Computed values

Crystal & Functional & Remark & Magnetic moment change of the slab [μB] \\
\hline
Co_Ru defect 2.3 Å below the Ru(10$\bar{1}$1) surface & rev-vdW-DF2 & its moment differs between functionals, so its structure may too; a lower magnetic state may have been missed & 0.0 \\